Simulation summary

PF₃ adsorbed on Rh(111) already carrying 6.0 Cl adatoms per square nanometre (1.01 nm² surface supercell) was studied in r²SCAN+rVV10//rev-vdW-DF2 (remark: the same calculation in rev-vdW-DF2 missed its lab check on clean surfaces; the slab's lower magnetic state isn't used), where its ΔE_ads (negative for stable adsorption) equals -2.11 eV and its change in adsorption energy relative to the clean surface (positive = weaker binding) equals 0.16 eV. Within rev-vdW-DF2//r²SCAN+rVV10, AlMe2Cl adsorbed on bare wurtzite ZnO(10-10) (coverage 0.75 per nm², intact) (remark: not checked against measurements; counts from the monomer, though the vapour can be largely dimers; at best metastable, as a reacted form is lower in r2SCAN+rVV10) is found to have a binding energy to the surface (negative if bound) of -2.48 eV. Within ωB97M-V//r²SCAN+rVV10, HF(ads) on surface-fluorinated α-phase Al₂O₃(0001) with 15.3 bridging F per 100 Å² (intact molecule, surface coverage 0.73 nm^-2) (remark: not checked against measurements) is found to have a binding energy to the surface (negative if bound) of -0.13 eV. Ru(acac)2(CO)2 adsorbed on Ru(0001) precovered with 1.3 acac per nm² (1.59 nm² cell, acac: acetylacetonate) was studied in rev-vdW-DF2 (remark: this method missed its lab check on clean surfaces), where its ΔE_ads (negative for stable adsorption) equals -2.91 eV and its change in adsorption energy relative to the clean surface (positive = weaker binding) equals -0.03 eV. Within rev-vdW-DF2, Mo(CO)6 adsorbed on Mo(110), with half a layer of O in threefold hollows (2×1) (coverage 0.89 per nm², intact) (remark: not checked against measurements; at best metastable, as a reacted form is lower in r2SCAN+rVV10) is found to have a binding energy to the surface (negative if bound) of -0.55 eV. SF₆ adsorbed on H-terminated Si(110), with one H on each top Si atom (intact molecule, surface coverage 0.80 nm^-2) was studied in rev-vdW-DF2//r²SCAN+rVV10 (remark: not checked against measurements), where its binding energy to the surface (negative if bound) equals -0.15 eV. acetic acid adsorbed on Si0.5Ge0.5(100)-(2×1), with one Cl on each dimer atom (intact molecule, surface coverage 0.82 nm^-2) was studied in RPBE-D3//r²SCAN+rVV10 (remark: not checked against measurements; one random arrangement of the alloy), where its binding energy to the surface (negative if bound) equals -0.27 eV. Within rev-vdW-DF2//r²SCAN+rVV10, OH adsorbed at the bare (1̄11) face of monoclinic HfO₂ (intact molecule, surface coverage 0.76 nm^-2) (remark: not checked against measurements) is found to have a binding energy to the surface (negative if bound) of -1.98 eV. H₂O adsorbed on the hydroxylated bixbyite In₂O₃ (111) surface (3.4 bridging OH nm⁻²) (intact molecule, surface coverage 0.56 nm^-2) was studied in rev-vdW-DF2//r²SCAN+rVV10 (remark: not checked against measurements), where its binding energy to the surface (negative if bound) equals -0.98 eV. Within vdW-DF2, Hf(OiPr)4 adsorbed on TiN(111), with a full layer of O in the places of the next N (intact molecule, surface coverage 0.68 nm^-2) (remark: not checked against measurements; an idealized termination; counts from the monomer, though the vapour can be largely dimers; at best metastable, as a reacted form is lower in r2SCAN+rVV10; a bond of the surface opens) is found to have a binding energy to the surface (negative if bound) of -2.39 eV. RuCp2 adsorbed on bare amorphous InGaZnO4 (intact molecule, surface coverage 0.86 nm^-2) was studied in RPBE-D3//r²SCAN+rVV10 (remark: not checked against measurements; one small patch, and a learned potential made the glass; a bond of the surface opens), where its binding energy to the surface (negative if bound) equals -1.67 eV. NF₃(ads) on surface-fluorinated monoclinic-phase ZrO₂(1̄11) with 18.0 F per 100 Å² (intact molecule, surface coverage 0.75 nm^-2) was studied in ωB97M-V//r²SCAN+rVV10 (remark: not checked against measurements; the surface is metastable, as it has a lower form), where its binding energy to the surface (negative if bound) equals -0.33 eV.